U2Co3Si (P63/mmc), +3.6% biaxial strain in the (0001) plane / DFT (r2SCAN) / calculated VBM–CBM gap: 0.00 eV
PtRuNi2Al4 (Amm2) / DFT (PBEsol) / DOS near EF (about ±0.2 eV): 0.430 states/eV per atom